Calculated properties

Task: estimate the PBEsol ΔSCF on r2SCAN+rVV10 geometries result for a surface Al atom (bonded to 3 N, and to F of the adsorbate; 1.9 Å below the adsorbate-free surface's top heavy atom) beside reacted XeF2 (split into Xe (with no bond to the surface), F (with no bond to the surface) and F (on Al)) on AlN(0001) surface with 3/4 of the topmost Al atoms terminated by NH₂ and the remaining 1/4 by NH₃ (surface concentration Γ = 1.00 nm⁻²) (remark: its lab check passed, but had no case like this; the slab has an unscreened polarization field; the slab's own field lowers the top's lines by roughly 0.55 eV against the substrate's; its calibration, in a metal, may not carry over; other products may be lower).
Answer: BE(Al 2p3/2) relative to E_vac of the surface prior to adsorption (single-line experimental calibration) 77.20 eV

Task: estimate the ωB97M-V/SMD//B3LYP-D4 result for hydrolysis of the Si–N bond in the SiBN cluster model Si(NH₂)₃-NHBH₂ by H2O in aqueous solution (associative mechanism, in pure water, 3 extra water molecules treated explicitly) (remark: this method missed its lab check; probably overstates the barrier, as another protonated group would leave first; ωB97M-V's Si-N barriers are far below those from measured etch rates).
Answer: gas-phase electronic contribution to the activation free energy at 25 °C 55.3 kJ/mol, solvation part of ΔG_act (continuum model, T = 25 °C) 33.5 kJ/mol, ZPE part of the Gibbs barrier (25 °C) 0.3 kJ/mol, thermal contribution to the activation enthalpy (excluding zero-point energy) at 25 °C -6.5 kJ/mol and entropic barrier −TΔS‡ at 25 °C 15.7 kJ/mol

Task: estimate the TASK on r2SCAN geometries result for ZnO (space group P63mc) doped with 1.2×10²¹ cm⁻³ Ta (2.78% of the Zn sublattice) (ordered neutral dopants, r2SCAN lattice parameters of the pristine host, site symmetry 3m, spin-orbit coupling neglected) (remark: not checked against measurements; its carriers are neither clearly free nor bound; the conduction band edge is ill-defined).
Answer: E(lowest split CBM level, doped) − E_CBM(undoped) -0.976 eV, spectral weight carried by the lowest level arising from the conduction-band-edge splitting 38 %, doping-induced energy shift of the second level from the bottom of the split CB edge manifold 0.688 eV and unfolded spectral weight of the second-lowest component of the split conduction band minimum 55 %

Q: What does r2SCAN+rVV10//rev-vdW-DF2 give for RuCl₂(CO)₂* on Al-terminated RuAl(100) (remark: the same calculation in rev-vdW-DF2 missed its lab check)?
A: The formation energy with Ru(s), CH₄(g), H₂O(g), HCl(g) and H₂(g) as reference species is -0.10 eV.

Task: estimate the DFT-r2SCAN result for an O atom (bonded to 1 In, 1 Ga and 2 Zn at 1.84 to 2.11 Å) in amorphous indium gallium zinc oxide with an atomic ratio of In:Ga:Zn = 1:1:4 (quenched, defect-free, sample ID 4) (remark: such values missed their lab check; a learned potential made the glass).
Answer: ¹⁷O C_Q -1.58 MHz and asymmetry parameter of the nuclear quadrupole interaction 0.70

Q: What does r2SCAN-D4//ωB97X-D3(BJ) give for gaseous Fe(CO)3(CNMe) (name: tricarbonyl(methyl isocyanide)iron) (remark: not checked against measurements)?
A: The vertical detachment energy (VDE) of the anion is 2.80 eV.

Task: estimate the r2SCAN+rVV10 result for an antipolar Pbca HfO₂ (210) slab in vacuum (3 cation layers) (indices based on a 10.0 × 5.2 × 5.0 Å unit cell, bare surfaces) (remark: not checked against measurements; it may have no barrier to the lower form; only metastable).
Answer: tensile surface stress along the 5.04 Å in-plane lattice vector (compression negative) -1.82 N/m, surface stress component perpendicular to the 5.04 Å axis (positive in tension) 3.97 N/m and shear surface stress abs(f_12) (axis 1 along the 5.04 Å lattice vector) 0.00 N/m

Task: estimate the ωB97M-V//PBE0-D3(BJ) result for the gas-phase reaction Ti(C5Me5)Et3 → Ti(C5Me5)HEt2 + C2H4 (remark: not checked against measurements).
Answer: reaction enthalpy at 298 K 107.3 kJ/mol, ΔG (298 K, 1 bar) 68 kJ/mol, ΔG (500 K, 1 bar) 39 kJ/mol and ΔG (700 K, 1 bar) 10 kJ/mol

Task: estimate the scalar-relativistic ωB97M-V result for an isolated pair of neutral B and Nb atoms (lowest electronic state found, relative to the separate atoms) (remark: not checked against measurements).
Answer: two-body interaction energy at 0.4 Å separation 856.6 eV, two-body interaction energy at 0.45 Å separation 619.1 eV, two-body interaction energy at 0.5 Å separation 458.6 eV, two-body interaction energy at 0.6 Å separation 266.5 eV, two-body interaction energy at 0.7 Å separation 160.2 eV and two-body interaction energy at 0.8 Å separation 95.89 eV

Q: What does r2SCAN+rVV10 give for the reaction P=O + HF → P(F)-OH of one molecule with one P=O bond in PSG with a 1:8 P:Si atomic ratio (modeled as Si₃₂P₄O₇₄) (at one 1.45 Å bond picked for a low transition state, with the attacked P bonded to 4 O, and the double bond's O to 1 P, with the molecule beside it, before it reacts) (remark: the glass is a bond-switching model)?
A: The distance from the attacked P to the double bond's O is 1.48 Å, the distance between the attacked P and the F of the molecule is 3.06 Å, the d(F_molecule–H_transferred) is 1.03 Å and the distance from the double bond's O to the transferred H is 1.34 Å.

Q: What does HSE06 on r2SCAN geometries give for a Zn atom (bonded to 4 O at 1.95 to 2.10 Å) in amorphous In-Zn oxide (In:Zn = 1:5) (defect-free, quenched sample 1) (remark: such values missed their lab check; a learned potential made the glass)?
A: The ⁶⁷Zn NMR quadrupolar coupling parameter C_Q is 29.6 MHz.

Q: What does DFT-PBEsol give for polar orthorhombic Hf₀.₅Zr₀.₅O₂ with Ge substituting for 6.25% of the cations ((111) film, equibiaxial strain -2%, one SQS realization, cell contents Hf₁₅Zr₁₅Ge₂O₆₄) (remark: not checked against measurements)?
A: The a is 5.228 Å, the lattice parameter b is 4.976 Å and the lattice constant c is 5.012 Å.

Q: What does r2SCAN with HSE06 band edges give for interstitial Fe in zinc-blende GaP [F-43m] (with the pure elements as reservoirs) (remark: a lower state may be missing; not checked against measurements)?
A: The E_form (E_F at midgap) is 2.50 eV and the favoured charge state with the Fermi energy at the middle of the band gap is 1 e.

Q: What does DFT-HSE06 give for a Ga dangling bond with two As and one O back-bond near the Al₂O₃/cation-terminated In₀.₅Ga₀.₅As(001) interface (0.5 Å into the In0.5Ga0.5As from interface 2, the lower cation-terminated (001) face of In0.5Ga0.5As against Al2O3, total charge +1, reaction: Ga-H → bare Ga + H in a nearby bond) (remark: one path at one site in one model; the bonds that change differ from those named; an end point may not be fully relaxed; the products have a lower arrangement; not checked against measurements)?
A: The reverse reaction barrier is 0.22 eV.

Task: estimate the DFT-r2SCAN result for C at the O position paired with an interstitial K atom in α-quartz silicon(IV) oxide [P3₂21] (charge 0, C1 symmetry, atom: the defect's C, with 3 Si as neighbours).
Answer: on-site force constant along the stiffest axis (all other atoms fixed) 36.6 eV/Å², middle eigenvalue of the on-site force-constant matrix with all other atoms held fixed 29.7 eV/Å² and smallest eigenvalue of the on-site force-constant matrix with all other atoms held fixed 8.72 eV/Å²

Q: What does DFT-r2SCAN give for the N vacancy at the threading screw (c-type) dislocation in gallium mononitride [P6₃mc] (b = [0001], line direction [0001], lowest-energy core found, one defect every 10.4 Å along the line) (remark: this method missed its lab check in Si)?
A: The dislocation binding energy of the defect with charge +1, positive if attractive is 3.02 eV.

Q: What does r2SCAN+rVV10//rev-vdW-DF2 give for the reaction SiClCH3* → SiCH3* + Cl* on Si-terminated Mo3Si(110) (remark: not checked against measurements)?
A: The reaction energy for separately adsorbed reactants and products is -0.03 eV.

Task: estimate the optB88-vdW//rev-vdW-DF2 result for the reaction Ir(acac)3* → Ir(CH3C(O)CC(CH3)O)(acac)2* + H* on Ir(211) (acac: acetylacetonate) (remark: the same calculation in rev-vdW-DF2 missed its lab check).
Answer: E_a from the adsorbed reactant 0.77 eV and E_TS − E(gas-phase reactant) -2.55 eV

Q: What does harmonic transition-state theory on rev-vdW-DF2 give for SiICH₂CHCH₂* → CH₂CHCH₂* + SiI* on Ni/Si-terminated NiSi(111) (remark: this method missed its lab check on barriers)?
A: The log₁₀(k_−1/s⁻¹), reverse step, per site with θ = 1 for each reacting adsorbate, T = 300 °C is -0.4.

Task: estimate the r2SCAN on r2SCAN+rVV10 geometries result for a surface Ru atom (bonded to 9 Ru, and to I and Ti of the adsorbate; 1.1 Å below the adsorbate-free surface's top heavy atom; one of 2 alike) beside intact adsorbed TiI4 on Ru(0001)-p(2×2)-O (θ = 1/4, hcp sites) (surface concentration Γ = 0.99 nm⁻²) (remark: partly dissociated, with a bond stretched by over 18%; at best metastable, as a reacted form is lower; a bond of the surface opens).
Answer: net Bader charge of the ruthenium atom in the ground state -0.06 e and Bader charge of Ru with the core hole (hole charge included) -0.33 e

Q: What does RPBE//r2SCAN+rVV10 give for the reaction B(CH3)3(g) → B(CH3)2* + CH3* (dissociative adsorption) at two bonded surface atoms (bare Si and bare Si) on Si(110) with H termination away from the reaction site (A = 1.25 nm² per surface cell) (remark: not checked against measurements)?
A: The binding energy before reaction (negative if bound) is 0.22 eV and the E(product) − E(separated reactants) is -0.93 eV.

Task: estimate the PBEsol ΔSCF on HSE06 geometries result for an O atom (bonded to 3 Al at 1.75 to 1.97 Å; 2.4 Å from the defect's centre; 2.4 Å into the amorphous Al2O3 from the interface) at interstitial H (charge -1; 2.3 Å into the amorphous Al2O3 from the interface) in a stack of o-Hf₀.₅Zr₀.₅O₂(100) on a-Al₂O₃ (remark: atoms' shifts narrowly missed their lab check; one small model of the interface; the alloy is an ordered stand-in; includes a wider rearrangement of the stack; atoms move off their sites; includes this model's interface dipole).
Answer: core-level O 1s binding-energy shift (relative to the mean line inside the orthorhombic Hf0.5Zr0.5O2 without the defect) -0.52 eV, initial-state part of the O 1s shift (relative to the mean line inside the orthorhombic Hf0.5Zr0.5O2 without the defect) -1.37 eV and final-state term of ΔE_B(O 1s) relative to the mean E_B inside defect-free orthorhombic Hf₀.₅Zr₀.₅O₂ 0.85 eV

Q: What does r2SCAN+rVV10//rev-vdW-DF2 give for the reaction MoH2* + H* → MoH* + H2* on Mo(111) (remark: this method puts whole depositions too far uphill)?
A: The reaction energy for separately adsorbed reactants and products is 1.19 eV.

Task: estimate the LDA + Kubo-Greenwood on PBEsol geometries result for hydrogen atoms inserted at random interstitial positions in cobalt disilicide [Fm-3m] (5.8 defects per 100 lattice sites, static lattice, directionally averaged) (remark: not checked against measurements; the extrapolation to zero broadening is over 20% unsure).
Answer: ρ_0 7.4 micro-ohm cm and ρ_res/c (c = defect concentration) 1.3 μΩ cm per % of sites

Task: estimate the r2SCAN + T-matrix and Boltzmann transport result for Mn on Si's site in 4H-SiC [P63mc] (4H polytype, quasi-cubic (k) Si site, charge +1, 2 unpaired electrons, no free-carrier scattering, 1e20 defects/cm³, averaged over directions) (remark: this method missed its lab check on dopants that give free carriers; leaves out scattering by the defect's spin or reorientation).
Answer: κ_L (300 K, defect mass perturbation only) 288 W/mK

Task: estimate the rev-vdW-DF2 result for one Au atom on free-standing monolayer 1H-TaS2 with one Ta vacancy (where it lands, in a periodic sheet of 47 atoms).
Answer: work function on the adatom side of the sheet 5.95 eV

Task: estimate the scalar-relativistic r2SCAN result for the carbon–sulfur neutral-atom pair in isolation (lowest electronic state located, positive if the negative end points away from S).
Answer: electric dipole moment at an internuclear distance of 0.8 Å 3.85 D, electric dipole moment at an internuclear distance of 0.9 Å 4.04 D, electric dipole moment at an internuclear distance of 1 Å 3.90 D, electric dipole moment at an internuclear distance of 1.1 Å 3.66 D, electric dipole moment at an internuclear distance of 1.2 Å 3.35 D and electric dipole moment at an internuclear distance of 1.3 Å 2.97 D

Task: estimate the DFT (LDA) result for sphalerite-type GaN with Zn and Zr occupying 25% and 25% of the cation sublattice, respectively (fully relaxed Ga₂₄Zn₁₂Zr₁₂N₄₈ supercell, one special quasi-random structure) (remark: not checked against measurements).
Answer: relative energy with respect to the wurtzite phase 35.9 meV per formula unit

Q: What does harmonic transition-state theory on rev-vdW-DF2 give for surface decomposition of CH₃CH* to CH₃C* + H* on the Si termination of tetragonal-phase WSi₂(112) (remark: this method missed its lab check on barriers; the surface itself rearranges)?
A: The log10 of the forward rate constant in s⁻¹ at 200 °C is 6.5, the log10 of the forward rate constant in s⁻¹ at 300 °C is 7.7 and the log10 of the forward rate constant in s⁻¹ at 400 °C is 8.5.

Q: What does DFT-r2SCAN give for H on O's site in a stack of monoclinic HfO2(001) between TaN(001) electrodes (2.3 Å from the electrode's outer plane at interface 1, at a site bonded to 2 Hf + 1 Ta, 7.5×10¹³ per cm²) (remark: one site in one model; the defect moves or rebonds away from this site; includes a wider rearrangement of the stack; not checked against measurements)?
A: The formation energy at the metal gate Fermi level, chemical potentials from H₂ and O₂ molecules is 5.17 eV.

Q: What does RPBE on rescaled r2SCAN geometries give for the bound Cl–vacancy pair, with the vacancy on the Pt site, in platinum dialuminide [Fm-3m] (relative to the defect-free crystal, Cl adjacent to 8 Al, HCl as Cl source and H₂ as by-product, pure Pt as reservoir for the removed Pt) (remark: not checked against measurements)?
A: The energy of solution ΔE_sol (ZPE not included) is 3.19 eV and the solution energy E_sol with r²SCAN ZPE is 3.16 eV.

Q: What does rev-vdW-DF2 give for SiBr3CH3 adsorbed on Si-terminated NbSi2(10-12) (remark: this method missed its lab check on binding energies)?
A: The harmonic Gibbs free energy of adsorption at 10 Pa and 200 °C is 0.81 eV, the harmonic Gibbs free energy of adsorption at 10 Pa and 300 °C is 1.07 eV and the harmonic Gibbs free energy of adsorption at 10 Pa and 400 °C is 1.32 eV.